First-principles data

amorphous oxide with a metal composition of In:Ga:Zn = 10:1:1, O atom (neighbours Ga at 1.87 Å (which has 4 O), Zn at 1.89 Å (4 O), In at 2.24 Å (5 O), In at 2.55 Å (5 O)), defect-free, melt-quenched sample 7, broadened by 1 eV, energy scale aligned to the experimental peak of ZnO | LAK with a full core hole on r2SCAN geometries (remark: not checked against measurements; a learned potential made the glass) | O K-edge σ_abs at peak 1 of 3: 1.13 Mb | cross section at the 2nd of 3 maxima in the O K-edge NEXAFS: 0.78 Mb | O K-edge XANES peak cross-section (peak 3 of 3): 0.42 Mb
Si vacancy near the interface between SiO2 and relaxed Si0.5Ge0.5(001), 1.8 Å into the Si0.5Ge0.5 from interface 2, at a site bonded to 1 Ge + 1 O + 2 Si | HSE06 hybrid DFT (remark: one site in one model; not converged with the cell's size; this method missed its lab check) | Franck–Condon (vertical) charge transition level, 0 → -1, above the Si0.5Ge0.5 valence band edge: 0.39 eV | relaxation energy after the vertical transition from charge 0 to -1: 0.15 eV | Franck–Condon (vertical) charge transition level, -1 → 0, above the Si0.5Ge0.5 valence band edge: 0.10 eV | relaxation energy after the vertical transition from charge -1 to 0: 0.14 eV | ΔQ (0/-1): 2.9 amu^½ Å
amorphous ternary oxide containing gallium and zinc in a mole ratio of 5 to 1, Ga atom (bonded to 4 O; 3.16 Å from the defect) at interstitial H (charge -1; as a hydroxyl; nearest metals Ga at 2.4 Å, Ga at 2.5 Å, Ga at 2.9 Å, Ga at 3.0 Å and Ga at 3.2 Å) | r2SCAN meta-GGA (remark: not checked against measurements; a learned potential made the glass; metals trap two of the electrons; includes a lasting rearrangement of the glass; without the cell's charged background, about 0.2 eV higher per unit of positive charge; with the core hole its sign may differ) | Ga 1s XPS binding energy shift (initial-state approximation) referenced to the mean of all Ga sites in the defect-free film: 0.04 eV | Ga 1s BE shift (initial state only, same atom, defective minus pristine): 0.05 eV
NiSi2 (Fm-3m), O trapped at a vacancy of Si, O next to 1 Si and 2 Ni, including the vacancy's formation, O taken from H2O with release of H2, removed Si referred to the pure element | r2SCAN+rVV10 on rescaled r2SCAN geometries (remark: not checked against measurements) | solution energy without ZPE correction: 1.47 eV | ΔE_sol (with r2SCAN ZPE correction): 1.24 eV
HfZrO4 (Pc), Ta on Hf's site, net spin 0 μB at charge +1 and 1 μB at charge 0 | DD-r2SCAN | trap level E_t − E_v (+/0): 4.99 eV | trap depth E_c − E_t (+/0): 1.34 eV
the aqueous cleavage of the Sn-O bond of Sn(CH3)2(OH)-OSn(OH)2CH3 (a cluster model of a tin-oxo resist) by H2O2 (keeping its O-O bond), 3 further explicit waters, etchant at 1 mol/L, a path on which the metal first binds the new group | ωB97M-V/C-PCM//B3LYP-D4 (remark: this method missed its lab check; rough, as its top isn't a saddle; the metal has fewer neighbors than in many solids, so may react far more easily than its film; the metal may hold too few waters; ωB97M-V's barriers on metals are below measured ones; forms with a further bridge, which can be much lower, were left out) | ΔG‡ at 25 °C (maximum rise in G from the reactants or any prior minimum): 28.5 kJ mol⁻¹ | log10 of the Eyring rate constant per bond (s⁻¹) at 25 °C and 1 M etchant: 7.8
one Ca atom on unsupported monolayer 1H-MoS2 with a 21.8° tilt boundary of pentagon-heptagon pairs, Mo-Mo bonded | HSE06+rVV10 on r2SCAN+rVV10 geometries (remark: not checked against measurements; the saddle is unconfirmed) | penetration barrier through the sheet from the landing site: 5.20 eV
ordered Mg0.75Cd0.25Te (P-43m, no. 215), substitutional Ti impurity at the Mg site, alloy with an ordered atomic arrangement | HSE06 hybrid DFT (remark: spin-orbit coupling matters here, and is left out; less sure for a partly filled d or f shell; the host's gap may be too narrow; this method missed its lab check) | trap level E_t − E_v (+/0): 1.11 eV | trap depth E_c − E_t (+/0): 1.65 eV
heavily As-doped γ-InSe (R3m), [As] = 3.4×10²⁰ cm⁻³ (2% of Se sites), bulk, supercell with neutral dopants, site next to 3 In in the lower (−z) half-layer, fixed undoped r2SCAN+rVV10 lattice, Wyckoff site symmetry 3m, spin-orbit coupling omitted | LAK on r2SCAN+rVV10 geometries (remark: not checked against measurements; another form is close in energy, and other methods may prefer it) | cell volume times rms matrix element of the dopant potential between valence states separated by 0.62 Å⁻¹ and lying 0.27 eV from the band edge: 260 eV Å³
monoclinic HfO2, substitutional W impurity at the Hf site neighboring a substitutional C impurity at the O site, charge +1, spin 1/2, on the O site with 4 Hf at a mean 2.20 Å, about C1 symmetry, nucleus: W with 6 O at 1.89 to 2.25 Å and 1 C at 1.91 Å, part of the defect, 1.91 Å from the atom with the most spin | PBEsol on HSE06 geometries (remark: this charge is never the stable one) | local spin population from Voronoi analysis: 0.007 electrons
CoH(PF3)4* dissociation into CoH(PF3)3* and PF3* on Co(0001) | harmonic transition-state theory on rev-vdW-DF2 (remark: this method missed its lab check on barriers; it probably has a faster way to split; the saddle is mainly another motion than the bond's breaking) | log₁₀ of the forward rate constant k_f (s⁻¹) at 200 °C: 6.8 | log₁₀ of the forward rate constant k_f (s⁻¹) at 300 °C: 7.7 | log₁₀ of the forward rate constant k_f (s⁻¹) at 400 °C: 8.4 | log10 of the site-normalized backward rate constant in s⁻¹ at unit coverages, 300 °C: -12.1 | log₁₀ of the surface reaction probability per collision from the gas phase at 300 °C: -5.4
wurtzite AlN alloyed with Mg and Si at 8.33% and 8.33% of the cation sites, respectively, (0001) film under +2% biaxial strain, one quasirandom Al40Mg4Si4N48 supercell, lowest of the unconstrained polarization-reversal paths found, 48 f.u. reversed | DFT (PBEsol) (remark: not checked against measurements) | transition-state energy for polarization switching, relative to the initial polar state: 74.0 meV per formula unit
reaction iPr-amd* → CH3CH(CH3)NCCH3* + CH3CH(CH3)N* on Al-terminated NiAl(100), iPr-amd: N,N'-diisopropylacetamidinate | RPBE//rev-vdW-DF2 | transition-state energy relative to the adsorbed reactant: 0.48 eV
CH3N(CH)CHC(CH2)O* on NiSi(010) (Ni/Si termination, cell with b < a < c) | r2SCAN+rVV10//rev-vdW-DF2 (remark: the same calculation in rev-vdW-DF2 missed its lab check) | E_f (vs. CH4(g), NH3(g), H2O(g), H2(g)): 4.65 eV
IrSi (Pnma, no. 62), MnP-type phase, lattice parameters b < a < c, shear deformation in the (100)[010] system with relaxation of the other stresses | RPBE (remark: the same calculation in r2SCAN missed its lab check) | ideal shear strength (first maximum of the true stress): 8.07 GPa
gas-phase dissociative electron attachment e⁻ + CoCp(N2) → CoCp⁻ + N2 | CCSD(T)//ωB97X-D3(BJ) (remark: not checked against measurements; some of this molecule's thresholds have a large triples correction; a structure keeps a stray imaginary mode) | thermochemical threshold at 0 K: 0.29 eV
the reaction IrCp(CO)2* → Ir(CO)2* + (Cp)* on Ir(111) precovered with 5.6 CO per nm², 1.61 nm² cell | RPBE//rev-vdW-DF2 (remark: an adsorbate's ring lies on the surface, and has nearly left its metal; the reactant is unbound in this method, so this means little) | transition-state energy relative to the adsorbed reactant: 0.61 eV
amorphous indium gallium zinc oxide (In:Ga:Zn = 3:1:1 in atomic ratio) with interstitial oxygen, at a site where it rests at charge 0 as a peroxide ion, with O bonded to Zn at 1.97 Å, Ga at 2.04 Å, and O bonded to In at 2.09 Å, In at 2.19 Å, Fermi level at the conduction band minimum, against ½O2 | HSE06 hybrid DFT (remark: a learned potential made the glass; not checked against measurements, and a related check on crystals missed; one site in one model; includes a lasting rearrangement of the glass) | E_f (q = -2): -0.31 eV
zinc blende Si0.5Ge0.5 (F-43m, no. 216), interstitial Co atom, an ordered alloy, charge +1, spin 1, about Td symmetry, nucleus: Co with 4 Si at 2.45 to 2.46 Å and 6 Ge at 2.80 to 2.81 Å, part of the defect and with the most spin | r2SCAN on HSE06 geometries (remark: not checked against measurements) | C_Q(⁵⁹Co): 0.00 MHz
5-layer stack of InSe in AbbA CaaC BccB CaaC AbbA stacking, stacking listed bottom to top, anions in uppercase | r2SCAN+rVV10 (remark: not checked against measurements) | interlayer binding energy per unit area per interface: 14.89 meV/Å² | potential step (top vacuum minus bottom vacuum): 0.0 mV | out-of-plane 2D polarization (positive upward): 0.000 pC/m
OH-terminated m-ZrO2(001) (7.5 bridging OH nm⁻²), C atom (in C8H26HfN4; bonded to 3 H and N; one of 8 alike) of reacted Hf(NMe2)4 (turned into C8H26HfN4 (with H2 from the slab, on O)), adsorbed at a surface density of 0.93 × 10¹⁴ per cm² | HSE06 ΔSCF on r2SCAN+rVV10 geometries (remark: its lab check passed, but had no case like this; other products may be lower) | C 1s binding energy (referenced to the vacuum level of the adsorbate-free surface, calibrated to one measured line): 290.90 eV
dissociation of adsorbed CH3CH(CH3)OH into adsorbed CH3C(CH3)OH and H on PF3-precovered Ru(0001) (2.9 PF3 per nm²), surface cell area 1.02 nm² | RPBE//rev-vdW-DF2 | transition-state energy relative to the adsorbed reactant: 1.26 eV | transition-state energy relative to that on the clean surface, both referenced to the gas phase: 0.10 eV
amorphous ternary oxide containing indium and gallium in a mole ratio of 3 to 1, O atom (neighbours Ga at 2.02 Å (which has 5 O), In at 2.19 Å (5 O), In at 2.30 Å (6 O), In at 2.37 Å (6 O)), defect-free quenched configuration #6 | r2SCAN ΔSCF (remark: not checked against measurements; a learned potential made the glass) | O 1s binding energy relative to the average for oxygen in the defect-free film: 0.19 eV
Si2Cl6 on amidinate-precovered (1.3 iPr-amd nm⁻²) Si-terminated CoSi2(111), 1.49 nm² cell, iPr-amd: N,N'-diisopropylacetamidinate | r2SCAN+rVV10//rev-vdW-DF2 (remark: the same calculation in rev-vdW-DF2 missed its lab check on clean surfaces) | adsorption energy E_ads (negative = bound): -0.55 eV
amorphous In-Ga oxide (In:Ga = 2:1), O atom (bonded to 2 In and 1 Ga; 2.85 Å from the defect) at an O vacancy (charge +2; the missing O was bonded to 2 In and 1 Ga; nearest metals Ga at 2.0 Å, In at 2.3 Å, In at 2.5 Å, Ga at 2.7 Å and In at 3.0 Å) | r2SCAN meta-GGA (remark: such values missed their lab check; a learned potential made the glass) | C_Q(¹⁷O): 5.08 MHz | EFG tensor asymmetry: 0.12
shorted parallel-plate capacitor made of (0001)-oriented WZ Al0.67Sc0.33N and (111)-oriented, titanium-terminated TiN electrodes, 8 cation planes thick, ordered alloy with zigzag chains of the rarer cation, rock-salt TiN strained to fit the film, abrupt single-domain model, with W in place of the metal of the electrode's first plane at its top interface, polarized toward the top interface, planes counted from the interface that the polarization points away from | r2SCAN+rVV10 (remark: not checked against measurements; the electrode is strained by up to 5.6%; an electrode reconstructed) | local density of states at the Fermi energy in cation plane 1: 0.092 per eV per cation | local density of states at the Fermi energy in cation plane 2: 0.010 per eV per cation | local density of states at the Fermi energy in cation plane 3: 0.0014 per eV per cation | local density of states at the Fermi energy in cation plane 4: 0.00018 per eV per cation | local density of states at the Fermi energy in cation plane 5: 0.00026 per eV per cation | local density of states at the Fermi energy in cation plane 6: 0.0011 per eV per cation
amorphous oxide with a metal composition of In:Ga:Zn = 2:1:3, In atom (bonded to 6 O; 3.72 Å from the defect) at interstitial H (charge -1; as a hydroxyl; nearest metals Zn at 2.5 Å, Zn at 2.6 Å, Zn at 2.6 Å, Ga at 2.7 Å and In at 2.7 Å) | LAK on r2SCAN geometries (remark: such values missed their lab check, which had only other elements; a learned potential made the glass; it may ionize in a larger cell; metals trap two of the electrons, and in HSE06 such forms are almost never as stable as charge +1) | ¹¹⁵In NQCC (C_Q): -207 MHz
a bilayer of PtSSe (S-Pt-Se from the bottom) on GaS in AbbA AcB stacking, sites lettered from the bottom, anions in capitals, strained to a common lattice | rev-vdW-DF2 (remark: not checked against measurements; sensitive to the choice of valence shells) | E − E(AbbA BaC): 73.19 meV per unit cell | van der Waals gap (distance between facing atomic planes): 3.667 Å
hydroxylated β-Ga2O3(010) at a terminal OH coverage of 5.8 nm⁻² and a bridging OH coverage of 5.8 nm⁻², Ga atom (in CH3Ga; bonded to C, and to 4 O of the surface) of the adsorbed product of the step O-H* + O-GaMe2* → (O)2GaMe* + CH4 (earlier: GaMe3 binds at O-H and loses Me as CH4), adsorbed at a surface density of 0.73 × 10¹⁴ per cm² | r2SCAN ΔSCF on r2SCAN+rVV10 geometries (remark: not checked against measurements; the product may have lower forms) | ΔE_B(Ga 2p3/2) with Ga bonded to 3 C in gas-phase GaMe3 as zero: -1.01 eV | initial-state effect on the Ga 2p3/2 CLBE shift, referenced to Ga bonded to 3 C in GaMe3 vapor: -0.28 eV | final-state (screening) contribution to the Ga 2p3/2 core-level shift relative to Ga bonded to 3 C in gaseous GaMe3: -0.73 eV
AlNi3 (Pm-3m, no. 221), random distribution of Ni on the Al sublattice, 48% of Al sites or 12.0 defects per 100 total sites, initial magnetic moments parallel | DFT (PBEsol) | smallest nearest-neighbour separation between aluminum atoms: 3.45 Å | minimum Al–Ni nearest-neighbor distance: 2.45 Å | smallest nearest-neighbour separation between nickel atoms: 2.43 Å
the reaction Ru(Me-amd)(CO)* → Ru(CO)* + Me-amd* on Al/Ru-terminated RuAl(110), Me-amd: N,N'-dimethylacetamidinate | rev-vdW-DF2 (remark: this method puts whole depositions too far uphill) | surface reaction energy ΔE, each adsorbate in its own cell: 0.53 eV
cubic diamond (C), W substitutional, total magnetic moment 0 μB for q = -2 and 1 μB for q = -3 | r2SCAN meta-GGA (remark: an unsure charge correction; one charge would lose its carrier to a band; this method missed its lab check) | trap level E_t − E_v (2-/3-): 4.68 eV | trap depth E_c − E_t (2-/3-): -0.32 eV